Simulation summary

GaAl5Zr12N6 [P-62m, #189] / PET-OMat-S (machine-learned potential) (remark: without LO-TO splitting) / highest zone-center phonon: 511 cm-1
CrLiKO4 [I-4, #82] / rSCAN / computed smallest direct gap: 3.378 eV